{"formula": "alpha-Al2O3", "sg": "R-3c", "case": "Cl incorporated on the O sublattice neighboring Y incorporated on the Al sublattice (Cl_{O}–Y_{Al}), defect charge 0, electron spin 1/2, point symmetry ~C1", "xc": "DD-PBE0 on HSE06 geometries", "remark": "this charge is never the stable one", "net spin on all the Al atoms [electrons]": 0.10, "net spin on all the Cl atoms [electrons]": 0.09, "net spin on all the O atoms [electrons]": 0.30, "net spin on all the Y atoms [electrons]": 0.51}
{"formula": "gas-phase dissociation ScH(NMe2)2⁺ → Sc(NMe2)2 + H⁺", "xc": "ωB97M-V//ωB97X-D3(BJ)", "remark": "not checked against measurements", "dissociation energy at 0 K [eV]": 9.30}
{"formula": "glassy ZnSnO3", "case": "reaction Zn-O + HCl → Zn-Cl + H-O of one molecule with one Zn-O bond, at one 2 Å bond picked for a low transition state and for a low product, with the attacked Zn bonded to 4 O, and the leaving O to 1 Zn and 2 Sn at angles of 102° and 117° to the bond", "xc": "r2SCAN on r2SCAN+rVV10 geometries", "remark": "the same calculation in r2SCAN+rVV10 missed its lab check on reaction energies; a learned potential made the glass; other bonds change too; the search is unsure in glasses with a metal; the molecule falls apart with no barrier; includes a lasting rearrangement of the glass", "reaction energy (from the free gas and the empty glass, negative if favourable) [eV]": -0.23}
{"formula": "Zn/W co-doped orthorhombic Pbcn Hf0.5Zr0.5O2 with 3.12% Zn and 3.12% W on the cation sites", "case": "fully relaxed Hf15Zr15ZnWO64 supercell, one special quasi-random structure", "xc": "r2SCAN+rVV10", "mean Bader charge of Zn [e]": 1.42, "mean Bader charge of Hf [e]": 2.73, "mean Bader charge of Zr [e]": 2.70, "mean Bader charge of W [e]": 3.18, "mean Bader charge of O [e]": -1.34}
{"formula": "O interstitial near the interface of SiO2 and Si0.5Ge0.5(001) strained to Si", "case": "3.7 Å inward from interface 2 in amorphous SiO2, bonded to 1 O + 1 Si at q = 0 and to 2 Si at q = -2", "xc": "TASK", "remark": "one site in one model; not converged with the cell's size; its depth differs with its charge; the same calculation in HSE06 missed its lab check", "effective correlation energy U (charge -1) [eV]": 0.34}
{"formula": "SiH2CH3 adsorbed on Ni/Si-terminated NiSi(111) precovered with 2.6 PF3 per nm²", "case": "1.16 nm² cell", "xc": "rev-vdW-DF2", "remark": "this method missed its lab check on clean surfaces; the layer rearranges into a higher form than its reference, and a lower one may exist", "formation energy (against CH4(g), SiH4(g) and H2(g)) [eV]": -0.43, "change in adsorption energy from the clean surface (positive if weaker) [eV]": 0.29}
{"formula": "the gas-phase protolysis SiHCl2OH + H2O → SiCl2(OH)2 + H2", "xc": "ωB97X-D3(BJ)", "activation entropy at 298 K and 1 bar (from separated reactants, singlet path) [J/(mol K)]": -157.2, "zero-point contribution to the activation enthalpy (from separated reactants, singlet path) [kJ/mol]": 0.6}
{"formula": "layered hexagonal AlN alloyed with Zn and Ge (4.17% and 4.17% of the cation sublattice, respectively), flat layers imposed", "case": "fully relaxed Al44Zn2Ge2N48 supercell, one special quasi-random structure", "xc": "r2SCAN+rVV10", "effective coordination number of Al": 4.6, "mean bond length of Al [Å]": 1.944, "effective coordination number of Zn": 4.7, "mean bond length of Zn [Å]": 2.056, "effective coordination number of Ge": 4.6, "mean bond length of Ge [Å]": 1.924}
{"formula": "a-InGaZnO4 (6.9 OH/nm²)", "case": "reaction O-H* + Zr(NMe2)4 → O-Zr(NMe2)3* + HNMe2 (first ligand exchange), in-plane supercell area of 1.16 nm²", "xc": "RPBE//r2SCAN+rVV10", "remark": "not checked against measurements; crowded by its periodic images; one patch of a glass that a learned potential made", "adsorption energy before reaction (negative if bound) [eV]": 0.19}
{"formula": "a-In-Ga-O (cation ratio In:Ga = 2:1)", "case": "O atom (bonded to 1 In and 2 Ga; 3.30 Å from the defect) at an O vacancy with one H 2.6 Å away (charge -1; as H on metal; the missing O was bonded to 2 In and 1 Ga; the metals nearest to the vacant site are In at 1.4 Å, In at 1.9 Å, Ga at 2.2 Å, In at 3.4 Å and In at 3.4 Å)", "xc": "LAK on r2SCAN geometries", "remark": "such values missed their lab check; a learned potential made the glass; metals trap two of the electrons, and in HSE06 such forms are almost never as stable as charge +1", "quadrupole coupling C_Q of ¹⁷O [MHz]": 4.94}
{"formula": "free-standing (211) slab of antipolar orthorhombic (Pbca) ZrO2 with 5 cation layers", "case": "Miller indices referred to a 10.1 × 5.3 × 5.1 Å cell, under -3% biaxial strain, clean surfaces", "xc": "r2SCAN+rVV10", "remark": "this method missed its lab check", "change from the bulk in the spacing between cation layers 1 and 2 (counted from the surface, mean of both faces) [%]": 2.0, "change from the bulk in the spacing between cation layers 2 and 3 (counted from the surface, mean of both faces) [%]": 0.4}
{"formula": "a-InGaZnO (In:Ga:Zn = 2:3:1)", "case": "Ga atom (bonded to 4 O; 3.28 Å from the defect) at interstitial H (charge +1; as a hydroxyl; nearest metals In at 2.5 Å, In at 2.6 Å, In at 2.8 Å, In at 2.9 Å and Ga at 3.1 Å)", "xc": "LAK on r2SCAN geometries", "remark": "such values missed their lab check; a learned potential made the glass", "quadrupole coupling C_Q of ⁷¹Ga [MHz]": -30.0}
{"formula": "a-InGaZnO (In:Ga:Zn = 3:2:1)", "case": "Ga atom (bonded to 5 O; to 4 O without the defect; 2.36 Å from the defect) at interstitial H (charge -1; as a hydroxyl; nearest metals Ga at 2.4 Å, Ga at 2.5 Å, Zn at 2.5 Å, In at 2.7 Å and In at 2.7 Å)", "xc": "r²SCAN", "remark": "such values missed their lab check; a learned potential made the glass; it may ionize in a larger cell; metals trap two of the electrons, and in HSE06 such forms are almost never as stable as charge +1; the sign means little, as η is near 1", "quadrupole coupling C_Q of ⁷¹Ga [MHz]": -29.0, "field-gradient asymmetry η": 0.93}
{"formula": "amorphous SiBCN with 8% H (modelled as Si28B24N54C8H10)", "case": "reaction Si-C + CH3OH → Si-OCH3 + H-C of one molecule with one Si-C bond, at one 1.77 Å bond picked for a low product, with the attacked Si bonded to 2 N and 1 C, and the leaving C to 1 B and 2 Si at angles of 110° and 117° to the bond, in the product", "xc": "r2SCAN+rVV10", "remark": "the glass is a bond-switching model; other bonds change too; the molecule splits at another bond first; the attacked bond doesn't fully break", "Bader charge of the attacked Si [e]": 3.04, "Bader charge of the leaving C [e]": -2.09, "Bader charge of the molecule's O [e]": -1.38, "Bader charge of the transferred H [e]": 0.06}
{"formula": "Ge(111), with one H on each top Ge atom", "case": "etch step (*Ge)Ge(OH)3 + HF(g) → *GeH + GeF(OH)3(g) (HF breaking the last Ge-Ge back bond; once the site has reacted with 2 H2O), 1.25 nm² cell", "xc": "rev-vdW-DF2//r2SCAN+rVV10", "remark": "r2SCAN+rVV10 missed its lab check on barriers", "activation barrier (from the adsorbed state) [eV]": 1.83, "transition-state energy (relative to the separated reactants) [eV]": 1.31}
{"formula": "reaction Mo((CH3)3CNH)((CH3)3CN)(NH)* → Mo((CH3)3CNH)((CH3)3CN)N* + H* on Mo/N-terminated β-Mo2N(001)", "xc": "optB88-vdW//rev-vdW-DF2", "remark": "this method puts whole depositions too far uphill", "reaction energy (each species adsorbed separately) [eV]": -0.09}
{"formula": "elementary step MoOBr2* → MoOBr* + Br* on the Si termination of Mo3Si(110) at 11.8 nm⁻² O precoverage", "case": "in-plane cell area 1.35 nm²", "xc": "harmonic transition-state theory on optB88-vdW//rev-vdW-DF2", "remark": "the same calculation in rev-vdW-DF2 missed its lab check on clean surfaces' barriers; the surface itself rearranges; the layer rearranges into a higher form than its reference, and a lower one may exist; the layer has a lower arrangement that the search missed; the saddle has no imaginary mode on a rigid slab", "log10 of the forward rate constant in s⁻¹ (200 °C)": 11.4, "log10 of the forward rate constant in s⁻¹ (300 °C)": 11.5, "log10 of the forward rate constant in s⁻¹ (400 °C)": 11.7}
{"formula": "monoclinic HfO2(010) with platinum(111) top and bottom electrodes", "case": "Pt atom (bonded to 1 O at 2.00 Å and 9 Pt at 2.70 to 2.96 Å; bonded to the added O; in the electrode's outer plane) at interstitial O (1.9 Å into the monoclinic HfO2(010) from the electrode's outer plane) in a stack", "xc": "LAK ΔSCF on r2SCAN geometries", "remark": "atoms' shifts narrowly missed their lab check; one small model of the interface", "core-level Pt 4f binding-energy shift (relative to the mean line inside the electrode without the defect) [eV]": 0.54}
{"formula": "TaC", "sg": "Fm-3m", "case": "free-standing 1.01 nm diameter [100] nanowire, 32 atoms per repeat, as Ta16C16, 300 K, current along the wire, by projection on atomic spheres", "xc": "r²SCAN", "share of the ballistic conductance (on the undercoordinated atoms) [%]": 70.0}
{"formula": "(0001) face of low quartz (α-SiO2), terminated by geminal silanols at 9.7 per nm²", "case": "C atom (in C6H20AlN3; bonded to 3 H and N; C-N 1.48 Å; one of 5 alike) of reacted Al(NMe2)3 (turned into C6H20AlN3 (with H2 from the slab, on O)), adsorbed at a surface density of 0.70 × 10¹⁴ per cm²", "xc": "HSE06 ΔSCF on r2SCAN+rVV10 geometries", "remark": "not checked against measurements; other products may be lower", "core-level C 1s binding-energy shift (relative to C bonded to 3 H and N in gaseous Al(NMe2)3) [eV]": 1.26}
{"formula": "HfO4Zr", "sg": "Pc", "case": "N incorporated on the O sublattice neighboring Ta incorporated on the Hf sublattice (N_{O}–Ta_{Hf}), polar orthorhombic phase, Hf and Zr in alternate (001) planes, charge -1, spin 1/2, on the O site with 2 Hf and 2 Zr at a mean 2.19 Å, about C1 symmetry, nucleus: Zr with 6 O at 2.07 to 2.28 Å and 1 N at 2.09 Å, 3.42 Å from the atom with the most spin", "xc": "r2SCAN on HSE06 geometries", "remark": "hardly checked against measurements for such a metal; the isotropic part is numerically unsure by about 3 MHz; the isotropic part lacks core polarization; in a test radical the isotropic part was over 25% off the all-electron value", "isotropic ⁹¹Zr hyperfine coupling a [MHz]": -4.76}
{"formula": "the aqueous cleavage of the Ge-Si bond of Ge(OH)F2-SiH3 (a cluster model of SiGe) by HF2⁻", "case": "3 further explicit waters, etchant at 1 mol/L, associative path", "xc": "ωB97M-V/SMD//B3LYP-D4", "remark": "this method missed its lab check; ωB97M-V's barriers for Ge and SiGe are far above those from measured etch rates", "gas-phase electronic part of the Gibbs energy barrier at 25 °C [kJ/mol]": 134.0, "continuum solvation part of the Gibbs energy barrier at 25 °C [kJ/mol]": 28.9, "zero-point part of the Gibbs energy barrier at 25 °C [kJ/mol]": -14.8, "thermal enthalpy part of the Gibbs energy barrier at 25 °C [kJ/mol]": -3.4, "entropic (-TΔS) part of the Gibbs energy barrier at 25 °C [kJ/mol]": 5.6}
{"formula": "MgZnO2 (Pmc21) with Cl on 3.12% of the O sites (1.3×10²¹ cm⁻³)", "case": "ordered alloy, periodic array of neutral dopants, site beside 2 Mg and 2 Zn, at the undoped r2SCAN lattice, site symmetry m, no spin-orbit coupling", "xc": "HSE06 on r2SCAN geometries", "remark": "not checked against measurements; another form is close in energy, and other methods may prefer it", "shift of the valence band edge on doping (aligned at the host's cores) [eV]": -0.057, "spectral weight kept by the valence band edge [%]": 93, "share of the valence band edge on Cl [%]": 0.5, "shift of the conduction band edge on doping (aligned at the host's cores) [eV]": -0.132, "spectral weight kept by the conduction band edge [%]": 98, "share of the conduction band edge on Cl [%]": 1.6}
{"formula": "solid Y(hmds)(C5Me5)2", "case": "molecular solid, P-3, 6 f.u. per primitive cell, assumed isostructural with the lanthanum analogue", "xc": "rev-vdW-DF2", "mean Y-N bond length [Å]": 2.254, "mean Y-C bond length [Å]": 2.703, "shortest intermolecular C-H contact [Å]": 2.55, "shortest intermolecular H-H contact [Å]": 2.13, "shortest intermolecular C-C contact [Å]": 3.47}